Simulation summary

Calculations on CH2CH on the Al-terminated (100) surface of NiAl with RPBE//rev-vdW-DF2 (remark: the same calculation in rev-vdW-DF2 missed its lab check) yield a formation energy (against CH4(g) and H2(g)) of 1.85 eV.
With HSE06, we obtain for an O atom in an interstitial position near the boundary between orthorhombic Hf0.5Zr0.5O2(100) and amorphous Al2O3 (4.4 Å into the amorphous Al2O3 from interface 1, bonded to 3 Al at charge 0, bonded to 3 Al at charge -2, Fermi level at the VBM of orthorhombic Hf0.5Zr0.5O2, against O2 molecules) (remark: one site in one model; the defect moves or rebonds away from this site; not checked against measurements) a formation energy (charge 0) of 0.68 eV.